DFT results

| Crystal | Symmetry | System | Functional | Remark | Result |
|---|---|---|---|---|---|
| TaNi3 | Pmmn | r2SCAN structure, axes a < c < b | PBEsol + Boltzmann transport with a constant mean free path | the same calculation in r2SCAN missed its lab check; so anisotropic that a polycrystal's value can lie far from the mean | ordinary weak-field Hall coefficient at 295 K (negative if electron-like) (field along a) 2.59 ×10⁻¹⁰ m³/C; ordinary weak-field Hall coefficient at 295 K (negative if electron-like) (field along b) 1.18 ×10⁻¹⁰ m³/C; ordinary weak-field Hall coefficient at 295 K (negative if electron-like) (field along c) -0.134 ×10⁻¹⁰ m³/C; ordinary weak-field Hall coefficient at 295 K (negative if electron-like) (averaged over directions) 1.21 ×10⁻¹⁰ m³/C |
| Hf2Ni | I4/mcm | r2SCAN structure | HSE06 + Boltzmann transport with a constant relaxation time | the same calculation in r2SCAN missed its lab check on Hall coefficients for a constant mean free path; a component's sign depends on the scattering that is assumed | ordinary weak-field Hall coefficient at 295 K (negative if electron-like) (field along a) 5.03 ×10⁻¹⁰ m³/C; ordinary weak-field Hall coefficient at 295 K (negative if electron-like) (field along c) 0.443 ×10⁻¹⁰ m³/C; ordinary weak-field Hall coefficient at 295 K (negative if electron-like) (averaged over directions) 3.50 ×10⁻¹⁰ m³/C |
| C15 LuIr2 | - | r2SCAN structure | LAK + Boltzmann transport with a constant relaxation time | the same calculation in r2SCAN missed its lab check on Hall coefficients for a constant mean free path; the mean Hall coefficient's sign depends on the scattering that is assumed | ordinary weak-field Hall coefficient at 295 K (negative if electron-like) -3.26 ×10⁻¹⁰ m³/C |
| L12 Pt3Zn | - | r2SCAN structure | r2SCAN + SOC + Boltzmann transport with a constant relaxation time | the same calculation in r2SCAN missed its lab check on Hall coefficients for a constant mean free path | ordinary weak-field Hall coefficient at 295 K (negative if electron-like) 0.601 ×10⁻¹⁰ m³/C |
| CrB-type tantalum monoboride | - | r2SCAN structure, axes c < a < b | LAK + Boltzmann transport with a constant relaxation time | the same calculation in r2SCAN missed its lab check on Hall coefficients for a constant mean free path | ordinary weak-field Hall coefficient at 295 K (negative if electron-like) (field along a) -5.49 ×10⁻¹⁰ m³/C; ordinary weak-field Hall coefficient at 295 K (negative if electron-like) (field along b) -5.08 ×10⁻¹⁰ m³/C; ordinary weak-field Hall coefficient at 295 K (negative if electron-like) (field along c) -10.0 ×10⁻¹⁰ m³/C; ordinary weak-field Hall coefficient at 295 K (negative if electron-like) (averaged over directions) -6.87 ×10⁻¹⁰ m³/C |
| SrSnP | #129 | r2SCAN structure | PBEsol + Boltzmann transport with a constant relaxation time | the same calculation in r2SCAN missed its lab check on Hall coefficients for a constant mean free path; without dispersion, so weakly bound layers or chains may lie too far apart; so anisotropic that a polycrystal's value can lie far from the mean | ordinary weak-field Hall coefficient at 295 K (negative if electron-like) (field along a) -6.61 ×10⁻¹⁰ m³/C; ordinary weak-field Hall coefficient at 295 K (negative if electron-like) (field along c) -2.89 ×10⁻¹⁰ m³/C; ordinary weak-field Hall coefficient at 295 K (negative if electron-like) (averaged over directions) -5.37 ×10⁻¹⁰ m³/C |
| Pt3Tl2 | P63/mmc | r2SCAN structure | PBEsol + Boltzmann transport with a constant relaxation time | the same calculation in r2SCAN missed its lab check on Hall coefficients for a constant mean free path; the mean Hall coefficient's sign depends on the scattering that is assumed | ordinary weak-field Hall coefficient at 295 K (negative if electron-like) (field along a) -19.4 ×10⁻¹⁰ m³/C; ordinary weak-field Hall coefficient at 295 K (negative if electron-like) (field along c) 69.1 ×10⁻¹⁰ m³/C; ordinary weak-field Hall coefficient at 295 K (negative if electron-like) (averaged over directions) 10.1 ×10⁻¹⁰ m³/C |
| low-temperature triclinic iridium ditelluride | - | r2SCAN structure, axes a < b < c | r2SCAN + Boltzmann transport with a constant relaxation time | this method missed its lab check on Hall coefficients for a constant mean free path; without dispersion, so weakly bound layers or chains may lie too far apart; the mean Hall coefficient's sign depends on the scattering that is assumed; so anisotropic that a polycrystal's value can lie far from the mean | ordinary weak-field Hall coefficient at 295 K (negative if electron-like) (averaged over directions) -0.114 ×10⁻¹⁰ m³/C |
| molybdenum borosilicide (T2) | - | r2SCAN structure | r2SCAN + Boltzmann transport with a constant relaxation time | this method missed its lab check on Hall coefficients for a constant mean free path | ordinary weak-field Hall coefficient at 295 K (negative if electron-like) (field along a) -1.09 ×10⁻¹⁰ m³/C; ordinary weak-field Hall coefficient at 295 K (negative if electron-like) (field along c) -2.81 ×10⁻¹⁰ m³/C; ordinary weak-field Hall coefficient at 295 K (negative if electron-like) (averaged over directions) -1.66 ×10⁻¹⁰ m³/C |
| NaCu4S4 | P-3m1 | r2SCAN structure | HSE06 + Boltzmann transport with a constant relaxation time | the same calculation in r2SCAN missed its lab check on Hall coefficients for a constant mean free path; so anisotropic that a polycrystal's value can lie far from the mean; numerically unsure, as it hardly conducts in one direction | ordinary weak-field Hall coefficient at 295 K (negative if electron-like) (field along a) 13.8 ×10⁻¹⁰ m³/C; ordinary weak-field Hall coefficient at 295 K (negative if electron-like) (field along c) 9.97 ×10⁻¹⁰ m³/C; ordinary weak-field Hall coefficient at 295 K (negative if electron-like) (averaged over directions) 12.5 ×10⁻¹⁰ m³/C |
| Sr3Rh8B6 | Fmmm | r2SCAN structure, axes a < b < c | r2SCAN + SOC + Boltzmann transport with a constant relaxation time | the same calculation in r2SCAN missed its lab check on Hall coefficients for a constant mean free path | ordinary weak-field Hall coefficient at 295 K (negative if electron-like) (field along a) 5.80 ×10⁻¹⁰ m³/C; ordinary weak-field Hall coefficient at 295 K (negative if electron-like) (field along b) 2.51 ×10⁻¹⁰ m³/C; ordinary weak-field Hall coefficient at 295 K (negative if electron-like) (field along c) 5.79 ×10⁻¹⁰ m³/C; ordinary weak-field Hall coefficient at 295 K (negative if electron-like) (averaged over directions) 4.70 ×10⁻¹⁰ m³/C |
| Sr3Au2 | R-3 | r2SCAN structure | r2SCAN + SOC + Boltzmann transport with a constant mean free path | the same calculation in r2SCAN missed its lab check; the mean Hall coefficient's sign depends on the scattering that is assumed | ordinary weak-field Hall coefficient at 295 K (negative if electron-like) (field along a) 8.66 ×10⁻¹⁰ m³/C; ordinary weak-field Hall coefficient at 295 K (negative if electron-like) (field along c) -2.78 ×10⁻¹⁰ m³/C; ordinary weak-field Hall coefficient at 295 K (negative if electron-like) (averaged over directions) 4.84 ×10⁻¹⁰ m³/C |
| TaSiAs | #129 | r2SCAN structure | HSE06 + Boltzmann transport with a constant mean free path | the same calculation in r2SCAN missed its lab check; the mean Hall coefficient's sign depends on the scattering that is assumed | ordinary weak-field Hall coefficient at 295 K (negative if electron-like) (field along a) 0.754 ×10⁻¹⁰ m³/C; ordinary weak-field Hall coefficient at 295 K (negative if electron-like) (field along c) 12.4 ×10⁻¹⁰ m³/C; ordinary weak-field Hall coefficient at 295 K (negative if electron-like) (averaged over directions) 4.62 ×10⁻¹⁰ m³/C |
| Y2Pd2In | #127 | r2SCAN structure | HSE06 + Boltzmann transport with a constant relaxation time | the same calculation in r2SCAN missed its lab check on Hall coefficients for a constant mean free path; a component's sign depends on the scattering that is assumed | ordinary weak-field Hall coefficient at 295 K (negative if electron-like) (field along a) -0.196 ×10⁻¹⁰ m³/C; ordinary weak-field Hall coefficient at 295 K (negative if electron-like) (field along c) -12.6 ×10⁻¹⁰ m³/C; ordinary weak-field Hall coefficient at 295 K (negative if electron-like) (averaged over directions) -4.34 ×10⁻¹⁰ m³/C |
| YZnAl | #194 | r2SCAN structure | LAK + Boltzmann transport with a constant relaxation time | the same calculation in r2SCAN missed its lab check on Hall coefficients for a constant mean free path | ordinary weak-field Hall coefficient at 295 K (negative if electron-like) (field along a) 0.938 ×10⁻¹⁰ m³/C; ordinary weak-field Hall coefficient at 295 K (negative if electron-like) (field along c) 2.96 ×10⁻¹⁰ m³/C; ordinary weak-field Hall coefficient at 295 K (negative if electron-like) (averaged over directions) 1.61 ×10⁻¹⁰ m³/C |
| MgRh6As4 | #187 | r2SCAN structure | PBEsol + Boltzmann transport with a constant mean free path | the same calculation in r2SCAN missed its lab check | ordinary weak-field Hall coefficient at 295 K (negative if electron-like) (field along a) -0.381 ×10⁻¹⁰ m³/C; ordinary weak-field Hall coefficient at 295 K (negative if electron-like) (field along c) 8.58 ×10⁻¹⁰ m³/C; ordinary weak-field Hall coefficient at 295 K (negative if electron-like) (averaged over directions) 2.61 ×10⁻¹⁰ m³/C |
| pyrite-type SiP2 | Pa-3 | r2SCAN structure | r2SCAN + Boltzmann transport with a constant relaxation time | this method missed its lab check on Hall coefficients for a constant mean free path; the mean Hall coefficient's sign depends on the scattering that is assumed | ordinary weak-field Hall coefficient at 295 K (negative if electron-like) -5.48 ×10⁻¹⁰ m³/C |
| W2NiP3 | #12 | r2SCAN structure, axes b < c < a | PBEsol + Boltzmann transport with a constant mean free path | the same calculation in r2SCAN missed its lab check | ordinary weak-field Hall coefficient at 295 K (negative if electron-like) (averaged over directions) 0.836 ×10⁻¹⁰ m³/C |
| Pd13Ga5 | #12 | r2SCAN structure, axes b < c < a | r2SCAN + Boltzmann transport with a constant mean free path | this method missed its lab check | ordinary weak-field Hall coefficient at 295 K (negative if electron-like) (averaged over directions) -2.20 ×10⁻¹⁰ m³/C |
| Ni2CuSn | Fm-3m | r2SCAN structure | r2SCAN + SOC + Boltzmann transport with a constant mean free path | the same calculation in r2SCAN missed its lab check; the lattice has imaginary phonons at 295 K in one or more functionals | ordinary weak-field Hall coefficient at 295 K (negative if electron-like) 0.087 ×10⁻¹⁰ m³/C |
| Re2C | P63/mmc | r2SCAN structure | HSE06 + Boltzmann transport with a constant relaxation time | the same calculation in r2SCAN missed its lab check on Hall coefficients for a constant mean free path; so anisotropic that a polycrystal's value can lie far from the mean | ordinary weak-field Hall coefficient at 295 K (negative if electron-like) (field along a) 0.908 ×10⁻¹⁰ m³/C; ordinary weak-field Hall coefficient at 295 K (negative if electron-like) (field along c) -2.18 ×10⁻¹⁰ m³/C; ordinary weak-field Hall coefficient at 295 K (negative if electron-like) (averaged over directions) -0.121 ×10⁻¹⁰ m³/C |
| YMgTl | #189 | r2SCAN structure | HSE06 + Boltzmann transport with a constant relaxation time | the same calculation in r2SCAN missed its lab check on Hall coefficients for a constant mean free path; the mean Hall coefficient's sign depends on the scattering that is assumed; so anisotropic that a polycrystal's value can lie far from the mean | ordinary weak-field Hall coefficient at 295 K (negative if electron-like) (field along a) -34.3 ×10⁻¹⁰ m³/C; ordinary weak-field Hall coefficient at 295 K (negative if electron-like) (field along c) 274 ×10⁻¹⁰ m³/C; ordinary weak-field Hall coefficient at 295 K (negative if electron-like) (averaged over directions) 68.3 ×10⁻¹⁰ m³/C |
| LuNi2Ge2 | #139 | r2SCAN structure | HSE06 + Boltzmann transport with a constant mean free path | the same calculation in r2SCAN missed its lab check; the mean Hall coefficient's sign depends on the scattering that is assumed | ordinary weak-field Hall coefficient at 295 K (negative if electron-like) (field along a) 0.452 ×10⁻¹⁰ m³/C; ordinary weak-field Hall coefficient at 295 K (negative if electron-like) (field along c) -0.780 ×10⁻¹⁰ m³/C; ordinary weak-field Hall coefficient at 295 K (negative if electron-like) (averaged over directions) 0.042 ×10⁻¹⁰ m³/C |
| Pd3In | #221 | - | r2SCAN + Boltzmann transport with electron-phonon scattering | this method missed its lab check on Hall coefficients for a constant mean free path | ordinary weak-field Hall coefficient at 295 K (negative if electron-like) -0.623 ×10⁻¹⁰ m³/C; phonon-limited Hall mobility at 295 K 6.3 cm²/(V s) |